First-principles data

## tetragonal Cu<sub>2</sub>CdSiS<sub>4</sub> (1 0 0) [I-42m], 13.5 Å film
GGA-PBEsol results
ionization potential: 5.84 eV

## orthorhombic Mg<sub>3</sub>S<sub>2</sub>Se (0 1 0) [Immm], 7.9 Å film
r2SCAN meta-GGA results
ionization potential: 5.25 eV

## cubic Cs<sub>2</sub>InCrI<sub>6</sub> (1 1 0) [Fm-3m], 16.6 Å film
GGA-PBEsol results
remark: not the ground state
ionization potential: 5.44 eV

## HgZnS2, (11-20) film, about 8 Å thick (on the ordered crystal's own axes)
HSE06 hybrid DFT results
ionization potential: 6.48 eV

## AgCd2GaO4 [I-42m], (100) surface, 12.8 Å film
r²SCAN+D3(BJ) results
ionization potential: 6.76 eV

## orthorhombic GdSeO<sub>3</sub>Cl (0 1 0) [Pnma], 10.5 Å film
HSE06 hybrid DFT results
ionization potential: 8.12 eV

## orthorhombic digallium pentatelluride [Cmc2<sub>1</sub>], free-standing 2D crystal, 2 layers
r²SCAN+D3(BJ) results
remark: doubtful
ionization potential: 5.09 eV

## AuNSr2(110) slab [P21/m], t_film = 8.9 Å
GGA-PBEsol results
ionization potential: 2.21 eV

## MgCd3S3Se [Cm], (010) surface, 6.2 Å film
r2SCAN meta-GGA results
ionization potential: 6.16 eV

## orthorhombic GaAl<sub>2</sub>PAs<sub>2</sub> (1 0 0) [Immm], 3.6 Å film
vdW-DF-cx results
ionization potential: 4.74 eV

## tetragonal SiSn (0 0 1) [P4<sub>3</sub>22], 7.4 Å film, hydrogen-capped
HSE06 hybrid DFT results
ionization potential: 5.64 eV

## LiO [P-6m2], (11-20) surface, 9.3 Å film
TASK results
ionization potential: 3.74 eV